{"compound": "isolated Ru atom adsorbed on Mo(110) covered by two pseudomorphic Cu overlayers", "method": "PBEsol", "remark": "the same calculation in r2SCAN+rVV10 missed its lab check on metal adatoms; the adatom is metastable, as it's lower once it enters or rearranges the surface; the adatom is partly embedded, or the surface buckles under it; probably depends on the cell's size; functionals disagree on its spin; the added element's arrangement is assumed", "energy change on adsorbing an isolated atom on the surface (negative if bound) [eV]": -5.749}
{"compound": "bare Pt(111)", "system": "ordered monolayer of the thiol C2H6S (R-SH → RS* + ½ H2, R = ethyl), 5 molecules per nm², 1 per cell", "method": "rev-vdW-DF2", "remark": "this kind of calculation missed its lab check; such changes were mostly too negative", "coating-induced work function change [eV]": -2.37}
{"compound": "substrate-free Hf0.5Zr0.5O2 film 8 cation layers thick, cut parallel to the (100) plane of the tetragonal P42/nmc crystal", "system": "Miller indices referred to a 3.6 × 3.6 × 5.2 Å cell, alternating Hf and Zr planes, 1 O each replaced by 2 F per surface per 37 Å² cell", "method": "HSE06 on r²SCAN+rVV10 geometries", "remark": "not checked against measurements; the bare film is only metastable; it may have no barrier to the lower form; only metastable", "total-energy change per oxygen atom of the bare film replaced by 2 F, with uptake of HF and release of H2O (exothermic if negative) [eV]": -3.097, "IP − IP_bare (each from the bulk valence band edge and averaged over both faces) [eV]": 1.22}
{"compound": "ZnS (wurtzite), Mg content 16.7% of cation sites", "system": "stress-free, Zn40Mg8S48 SQS supercell, one configuration, monodomain", "method": "r2SCAN", "remark": "not checked against measurements", "piezoelectric charge coefficient (d33) [pm/V]": 2.9, "piezoelectric charge coefficient (d31) [pm/V]": -1.7, "piezoelectric charge coefficient (d15) [pm/V]": -4.8, "film piezoelectric modulus d33,f under substrate clamping, along c [pm/V]": 1.81}
{"compound": "AlN(0001) with 0.75 F per top-layer Al atom", "system": "Mo atom (bonded to 2 O and 2 Cl, and to F of the surface) of intact adsorbed MoO2Cl2, surface coverage 1.00 nm⁻²", "method": "r²SCAN ΔSCF on r²SCAN+rVV10 geometries", "remark": "its lab check passed, but had no case like this; the slab has an unscreened polarization field; the slab's own field lowers the top's lines by roughly 0.55 eV against the substrate's; its calibration, in a metal, may not carry over; a bond of the surface opens; less sure, as electrons probably drifted into a level that the hole pulls down; functionals disagree widely; less sure for a transition metal in a compound", "Mo 3d5/2 core ionization energy (relative to the vacuum level of the surface with no adsorbate, calibrated using one experimental peak) [eV]": 239.87}
{"compound": "zinc-blende GaP", "space_group": "F-43m", "system": "Re on Ga's site, in its lowest form at each charge", "method": "HSE06", "remark": "not checked against measurements", "charge-state transition level (+/0) referenced to the VBM [eV]": 0.39, "pressure derivative of the (+1/0) level position above the valence-band maximum [meV/GPa]": -15, "∂(E_CBM − ε(+1/0))/∂P [meV/GPa]": -5}
{"compound": "OH-terminated amorphous SiO2 (4.1 OH nm⁻²)", "system": "band of the torsion of OH bonded to Si (one mode per cell) at the reacting site after the step O-H* + O-MoOCl3* → (O)2MoOCl2* + HCl (earlier: MoOCl4 binds at O-H and loses Cl as HCl), 1.5 nm² supercell", "method": "r²SCAN+rVV10", "remark": "not checked against measurements; one small patch, and a learned potential made the glass; the product may have lower forms; less sure, as it couples to atoms that were held", "IR band intensity per simulation cell (electric field along the surface normal) [km/mol]": 17}
{"compound": "Ti(N(CH3)2)2Cl2 adsorbed on Al-terminated γ-TiAl(110) precovered with 7.3 Cl per nm²", "system": "1.37 nm² surface supercell", "method": "rev-vdW-DF2", "remark": "the surface itself rearranges; the layer rearranges into a lower form than its reference; the layer has a lower arrangement that the search missed; the search may have missed a lower arrangement of the layer; may include a further rebuilding of the surface; the layer is metastable", "minimum adsorbate–surface Cl–Al distance [angstrom]": 2.50, "Ti-N bond length of the adsorbed species [angstrom]": 1.86, "d_max(C-N) within the adsorbate [angstrom]": 1.46, "d_max(Ti-Cl) within the adsorbate [angstrom]": 2.35}
{"compound": "amorphous Ga2O3", "system": "O atom (bonded to 3 Ga; 3.42 Å from the defect) at interstitial H (charge +1; as a hydroxyl; nearest metals Ga at 2.4 Å, Ga at 2.7 Å, Ga at 3.1 Å, Ga at 3.3 Å and Ga at 3.3 Å)", "method": "r2SCAN", "remark": "such values missed their lab check; a learned potential made the glass", "C_Q(¹⁷O) [MHz]": 5.21, "asymmetry η_Q of the quadrupole coupling tensor": 0.36}
{"compound": "a-In-Ga-O (cation ratio In:Ga = 1:1)", "system": "O atom (bonded to 2 In and 1 Ga; 3.05 Å from the defect) at interstitial H (charge +1; as a hydroxyl; nearest metals Ga at 2.3 Å, Ga at 2.5 Å, In at 2.7 Å, In at 2.8 Å and Ga at 3.3 Å)", "method": "LAK on r²SCAN geometries", "remark": "such values missed their lab check; a learned potential made the glass; includes a lasting rearrangement of the glass", "C_Q(¹⁷O) [MHz]": 5.08}
{"compound": "fivefold site on the (100) surface of ScF3", "system": "reaction Sc(SCH3)* + 2 F* → Sc vacancy + ScF2(SCH3)(g) at a top Sc atom (originally bonded to 5 F), surface unit cell of 1.62 nm²", "method": "ωB97M-V//r²SCAN+rVV10", "remark": "not checked against measurements; includes a rearrangement of the surface; the vacancy's form may be peculiar to r2SCAN+rVV10", "etch product desorption energy [eV]": 5.87}
{"compound": "monoclinic zirconium dioxide", "space_group": "No. 14", "system": "Ge-on-Zr substitution adjacent to a C-on-O substitution (GeZr–CO), lowest-energy configuration for each charge state", "method": "r2SCAN", "remark": "its two charges lie on unlike sites or axes; not checked against measurements", "charge-state transition level (2+/2-) referenced to the VBM [eV]": 2.53, "pressure derivative of the (+2/-2) level position above the valence-band maximum [meV/GPa]": 5, "∂(E_CBM − ε(+2/-2))/∂P [meV/GPa]": -4}
{"compound": "amorphous In-Ga-Zn-O (In:Ga:Zn = 2:3:1)", "system": "Zn atom (neighbours O at 1.87, 1.93 and 1.99 Å; nearest metal Ga at 3.06 Å; 2.1 Å from the defect) at an O vacancy with one H 3.0 Å away (charge 0; as H on metal; the missing O was bonded to 2 Ga and 1 Zn; the metals nearest to the vacant site are Zn at 2.1 Å, In at 2.1 Å, In at 2.5 Å, Ga at 3.2 Å and Ga at 3.6 Å)", "method": "HSE06 on r²SCAN geometries", "remark": "a learned potential made the glass; this form is never the stable one in HSE06", "s-projected atomic spin population (PAW sphere) [electrons]": 0.006, "atomic p spin population (PAW sphere) [electrons]": 0.012, "d-orbital spin population in the atom's PAW sphere [electrons]": 0.010}
{"compound": "a-Ga-Zn-O (cation ratio Ga:Zn = 2:1)", "system": "O atom (bonded to 2 Ga and 2 Zn; 2.81 Å from the defect) at an O vacancy holding one H (charge -1; as H on metal; the missing O was bonded to 2 Ga and 1 Zn; nearest metals Ga at 1.7 Å, Zn at 2.0 Å, Ga at 2.5 Å, Zn at 3.0 Å and Ga at 3.1 Å)", "method": "r2SCAN", "remark": "such values missed their lab check; a learned potential made the glass; metals trap two of the electrons", "C_Q(¹⁷O) [MHz]": -3.89, "asymmetry η_Q of the quadrupole coupling tensor": 0.52}
{"compound": "β-Si3N4(10-10) with 4.5 NH2 and 4.5 NH per nm²", "system": "etch step (*N)2Si(OH)2 + H2O(g) + H2O(g) → (*N)Si(OH)3 + *NH + H2O(g) (H2O breaking the Si-N back bond, with a second H2O as the proton's relay; once the site has reacted with 1 H2O), 1.32 nm² cell", "method": "r²SCAN+rVV10", "remark": "not checked against measurements; a better way to the gas may need less", "desorption energy E_des of the volatile product [eV]": 0.50}
{"compound": "isolated Ru atom on a single MoTe2 layer", "method": "r²SCAN+rVV10", "remark": "this method missed its lab check on metal adatoms; one such structure, met by chance", "E_ads relative to the isolated atom, incorporated or surface-restructured configuration [eV]": -4.134}
{"compound": "hafnia (HfO2)", "space_group": "No. 29", "system": "W-on-Hf substitution (WHf), charge -3, spin 1/2, about C1 symmetry, nucleus: Hf with 8 O at 2.03 to 2.86 Å, 3.7 Å from the atom with the most spin", "method": "HSE06", "remark": "hardly checked against measurements for such a metal; the electron may be partly the host's own; the isotropic part lacks core polarization", "A_iso(¹⁷⁷Hf) [MHz]": 16.8, "axial part (A∥ − A_iso)/2 of the ¹⁷⁷Hf hyperfine tensor [MHz]": 0.70}
{"compound": "cobalt aluminide (CoAl)", "space_group": "No. 221", "system": "P at a vacancy trap on the Co sublattice", "method": "RPBE on rescaled r²SCAN geometries", "remark": "not checked against measurements; run without spin, though r2SCAN would give the crystal moments; the small cell strains the interstitial, raising its energy", "log₁₀(N_vac/N_host) for a trapped P fraction of 0.5 at T = 100 °C": -50.6, "log₁₀(N_vac/N_host) for a trapped P fraction of 0.5 at T = 400 °C": -28.0, "log₁₀(N_vac/N_host) for a trapped P fraction of 0.5 at T = 800 °C": -17.5}
{"compound": "a free-standing (101) film of 6 cation layers cut from anatase (I41/amd) TiO2", "system": "2×1 cell, bare, doped with 1 N for O and 1 F for O per 39 Å² cell, dopants in the middle layers", "method": "one-shot HSE06 on r²SCAN+rVV10 orbitals and geometries", "remark": "not checked against measurements; the k-mesh can miss a band edge", "E_vac − E_VBM averaged over both surfaces [eV]": 7.96}
{"compound": "interstitial H in amorphous In-Zn oxide (In:Zn = 1:5)", "system": "150-atom sample no. 1", "method": "r²SCAN + transition-state theory", "remark": "a learned potential made the glass; not checked against measurements", "ratio of proton to deuteron diffusivity at 100 °C": 1.8, "ratio of proton to deuteron diffusivity at 200 °C": 1.6}
{"compound": "amorphous Ga-Zn oxide (Ga:Zn = 5:1)", "system": "Ga atom (bonded to 4 O; 3.59 Å from the defect) at interstitial H (charge -1; as H on metal; nearest metals Ga at 1.6 Å, Ga at 2.3 Å, Ga at 2.6 Å, Ga at 3.0 Å and Ga at 3.2 Å)", "method": "LAK on r²SCAN geometries", "remark": "such values missed their lab check; a learned potential made the glass; usually not the lowest form at this charge", "gallium-71 quadrupolar coupling C_Q [MHz]": -34.2}
{"compound": "reaction Ni(CH2CHCH2)(Cp)* → Ni(Cp)* + CH2CHCH2* on Ni-terminated δ-Ni2Si(100) (axes b < a < c) precovered with 7.6 H per nm²", "system": "1.05 nm² surface supercell", "method": "harmonic transition-state theory on RPBE//rev-vdW-DF2", "remark": "the layer rearranges into a higher form than its reference, and a lower one may exist; close to its periodic image, so may depend on the cell's size; a lower path may have been missed; only an estimate, as no saddle converged; may be too fast, as any rise to the separated fragments isn't counted", "log10 of the reactive sticking coefficient at 300 °C, neglecting site blocking by the layer": -9.5}
{"compound": "a-La2Hf2O7", "system": "reaction Hf-O + H2O → Hf-OH + H-O of one molecule with one Hf-O bond, products, typical 2.27 Å Hf–O bond, attacked Hf bonded to 6 O, the O that leaves bonded to 2 Hf and 2 La at 90°, 97° and 171° to the bond", "method": "r²SCAN+rVV10", "remark": "a learned potential made the glass; other bonds change too; the molecule falls apart with no barrier", "distance of the departing oxygen atom from the attacked hafnium atom [angstrom]": 3.09, "distance between the attacked Hf and the O of the molecule [angstrom]": 2.22, "O(molecule)–H(transferred) distance [angstrom]": 2.26, "O(leaving)–H(transferred) distance [angstrom]": 1.01}
{"compound": "reaction H2* → 2 H* on Ir(211) precovered with 2.2 MeCp per nm²", "system": "1.82 nm² surface supercell", "method": "harmonic transition-state theory on r²SCAN+rVV10//rev-vdW-DF2", "remark": "the same calculation in rev-vdW-DF2 missed its lab check on clean surfaces' barriers; it may split as it lands; the barrier may be too high, as the path starts above the reactants' lowest state; the saddle is mainly another motion than the bond's breaking", "log10(k_f/s⁻¹) at 200 °C": 7.2, "log10(k_f/s⁻¹) at 300 °C": 8.0, "log10(k_f/s⁻¹) at 400 °C": 8.6}